Simulation summary

formula; symmetry; system; theory; remark; result; experimental value
manganese iron germanide (Mn3FeGe2); Amm2; -; DFT-r2SCAN; -; bulk elastic modulus 97 GPa; -
Ti6CO2; P-31m; interstitial Al; DFT-r2SCAN; with one C atom pushed out of its site; lattice volume expansion due to a single aluminum interstitial 23.2 Å3; -
titanium molybdenum germanide (Ti4MoGe3); P6322; -; DFT-r2SCAN; -; E_f -0.7 eV per atom; -
mercury beryllium sulfide (Hg3BeS4); I-42m; -; HSE06+D3; -; "theoretical direct gap Eg^dir 1.48 eV; theoretical band-gap energy (incl. SOC) 1.48 eV; mass per unit volume 7.15 g/cm³; energy relative to competing phases 29 meV per atom"; -
strontium copper oxide (SrCu23O24); P-1; -; r2SCAN+U; -; "mass per unit volume 6.16 g/cm³; energy relative to competing phases 29 meV per atom"; -
barium cadmium oxide (BaCdO2); Pnma; -; G0W0@r2SCAN (with r2SCAN's spin-orbit coupling added); -; "minimum vertical band gap from one-shot GW with spin-orbit coupling 2.57 eV; lowest direct bandgap relative to the fundamental bandgap (one-shot GW with spin-orbit interaction) 0.10 eV"; -
cobalt niobium selenide (Co2Nb4Se13); C2/m; -; r2SCAN+rVV10; -; "mass per unit volume 6.07 g/cm³; energy relative to competing phases 54 meV per atom; E_coh per atom 4.51 eV per atom; total DOS at the Fermi energy 0.07 per eV per atom"; -
yttrium hafnium nitride (YHfN2); I41/amd; -; DFT-r2SCAN; -; bulk elastic modulus 223 GPa; -
HfSiO4; I41/amd; -; evGW0; -; theoretical bandgap energy 8.6 eV; HfSiO4 (amorphous): band gap = 6.0 eV
iron nickel copper germanide (FeNiCuGe2); P3m1; -; DFT-r2SCAN; -; bulk elastic modulus 134 GPa; -
Zr2Zn3Al intermetallic; R-3m; (0001) surface; PET-MAD, on structures that it relaxed and DFT didn't; on the Zr side of (0001), C next to Zr, H to Al and Zr; dissociative adsorption energy of CH4 with fragments on neighboring sites, relaxed and evaluated with a machine-learned potential -0.61 eV; -
LaPd2Au4 intermetallic; I4/mmm; -; DFT-r2SCAN; -; "mass per unit volume 14.11 g/cm³; energy relative to competing phases 33 meV per atom; E_coh per atom 4.23 eV per atom; total DOS at the Fermi energy 0.35 per eV per atom"; -
yttrium scandium oxide (YSc3O6); P21/m; -; DFT-r2SCAN; -; electronic part of the relative permittivity at the r²SCAN level 4.51; -
K16Si8PoSe7S16; Cm; -; r2SCAN+rVV10; -; "mass per unit volume 2.59 g/cm³; energy relative to competing phases 12 meV per atom; E_coh per atom 3.80 eV per atom"; -
scandium ruthenium germanide (ScRuGe); P-62m; -; DFT-r2SCAN; -; magnetization M 0.0 μB/atom; -
PSe; P21/c; -; r2SCAN+rVV10; -; "shear modulus of elasticity 8 GPa; modulus of elasticity 19 GPa"; -
AgAsS; Pnma; (100) surface; r2SCAN+rVV10; -; E_vac − E_VBM 4.7 eV; -
marcasite-type ruthenium dinitride; -; (110) surface; DFT-r2SCAN; -; surface energy 1.4 J/m2; -
Co3PbSn5 intermetallic; C2/m; (100) surface; DFT-r2SCAN; -; surface energy 0.9 J/m2; -
yttrium germanide (Y2Ge); P-62m; -; DFT-PBEsol; -; "mass per unit volume 5.62 g/cm³; energy relative to competing phases 85 meV per atom; total DOS at the Fermi energy 1.07 per eV per atom"; -
CuAu-type BiNa; -; -; r2SCAN+rVV10; -; magnetization M 0.0 μB/atom; -
strontium indium oxide (Sr4InO5); I4; (100) surface; DFT-r2SCAN; perhaps lowered by a distortion; surface energy 0.4 J/m2; -
InMo4O6; P4/mbm; -; DFT-HSE06; -; magnetization M 0.1 μB/atom; -
yttrium aluminum selenide (YAlSe3); P21/c; -; r2SCAN+U, at the ground state's structure; -; estimated energy separation from the Ce³⁺ 5d state to the conduction band minimum 0.27 eV; -